When the reaction CH2CHCHCO* → CHCHCHCO* + H* on Ru(0001) is calculated with RPBE//rev-vdW-DF2 (remark: not checked against measurements), the reaction energy (each species adsorbed separately) is -0.24 eV.

We ran RPBE//rev-vdW-DF2 on the dissociation of adsorbed Al(CH₃)I₂ into adsorbed Al(CH₃)I and I on Mo(110) (remark: this method puts whole depositions too far uphill; a bond is so stretched that an adsorbate may be little more than its pieces; a pose with a barely broken bond is lower; an adsorbate has partly split) and found that its reaction energy (each species adsorbed separately) is -0.25 eV.